Calculated properties

The F-Sr pair (F<sub>O</sub>–Sr<sub>Hf</sub>) in ordered Hf<sub>0.5</sub>Zr<sub>0.5</sub>O<sub>2</sub> [Pc] (polar orthorhombic phase, Hf and Zr in alternate (001) planes, charge 0, spin 1/2, on the O site with 2 Hf and 1 Zr at a mean 2.11 Å, about C1 symmetry, nucleus: Zr with 7 O at 2.06 to 2.21 Å, 3.18 Å from the atom with the most spin) was studied in r2SCAN on HSE06 geometries (remark: this charge is never the stable one; the defect's images may have set the spin's place; the isotropic part is numerically unsure by about 3 MHz; the isotropic part lacks core polarization; in a test radical the isotropic part was over 25% off the all-electron value), where its isotropic ⁹¹Zr HFCC equals 5.73 MHz.
the gas-phase dissociation InF3(OMe2) → InF2(OMe2) + F was studied in CCSD(T)//ωB97X-D3(BJ) (remark: not checked against measurements), where its bond strength (BDE, 0 K) equals 4.81 eV.